Calculated properties

Q: What does r²SCAN on r²SCAN+rVV10 geometries give for a T-phase (P42/nmc) ZrO2 (101) film with 5 layers of metal ions and vacuum on both sides (HCl adsorbed on both surfaces at 3 per 45 Å² each, indexed to lattice parameters 3.6, 3.6 and 5.2 Å) (remark: not checked against measurements)?
A: The surface energy γ (mean of both faces, relative to the crystal and free HCl at 0 K) is -0.19 J m⁻², the relative energy ΔE taking the bulk m-phase (P21/c) and isolated HCl at 0 K as zero is 26.2 meV per cation, the relative energy of the parent bulk polymorph, referenced to bulk monoclinic P21/c is 79.8 meV per cation and the integral adsorption energy per HCl, starting from the uncovered film (negative for exothermic uptake) is -1.350 eV.

Task: estimate the one-shot HSE06 on r²SCAN+rVV10 orbitals and geometries result for a substrate-free HfO2 film 6 cation layers thick, cut parallel to the (100) plane of the monoclinic P21/c crystal (relaxed in-plane lattice parameters, as-cut surface areas, clean surfaces) (remark: not checked against measurements).
Answer: surface energy γ (mean of both faces) 1.82 J m⁻² and E_rel (reference: bulk monoclinic P21/c) 515.8 meV per cation

Task: estimate the LDA on r²SCAN+rVV10 geometries result for a free-standing Hf0.5Zr0.5O2 slab (parent phase: polar orthorhombic Pca21, orientation: (110), cation layers: 8) (clean slab, biaxial strain of -3%, polar axis along c, alternating Hf/Zr layers) (remark: not checked against measurements; it may have no barrier to the lower form; only metastable).
Answer: surface energy γ (mean of both faces, relative to the equally strained crystal) 1.96 J m⁻², energy relative to the unstrained bulk monoclinic (P21/c) phase 609.6 meV per cation and size of the vacuum-level shift from one face to the other 0.01 eV